Computed values

Formula  Space group  System  experimental value  Method  Remark  Result
ZnMgFr2I6  #164  -  -  PET-MAD-S 1.6 (machine-learned potential)  -  mean atomic volume 41 Å3/atom
hcp elemental cadmium  #194  uniaxially strained by -1.5% along [11-20]  unstrained Cd (hcp, P63/mmc): electron–phonon coupling constant = 0.38  r2SCAN  doubtful: the k-mesh, or the interpolation on it, may be too coarse  EPC constant λ 0.797; electron mean free path at 300 K 10.10 nm
CuFr4Br3  #65  -  -  vdW-DF2  -  mean atomic volume 54 Å3/atom
ZrPdGa  P-6m2  -  -  PBEsol  -  resistivity–mean free path product in the basal plane 21.46 10⁻¹⁶ Ω m²; ρλ product along [001] 5.459 10⁻¹⁶ Ω m²; polycrystalline Poisson's ratio ν (Hill average) 0.323; longitudinal wave speed c_L in a polycrystal 4.975 km s⁻¹; transverse elastic wave velocity in the polycrystal 2.545 km s⁻¹; Debye characteristic temperature from elastic data 331.9 K
CrTa2  #129  -  -  r2SCAN  without LO-TO splitting  highest optical phonon frequency at Γ 302 cm-1
MgRuGa  Pmmm  -  -  PBEsol  without LO-TO splitting  highest optical phonon frequency at Γ 319 cm-1
SiGe  #69  at a pressure of 2 GPa  -  HSE06  -  theoretical minimum direct band gap 0.715 eV
α-rubidium azide  #140  -  -  r2SCAN  -  total (electronic + ionic) dielectric constant 5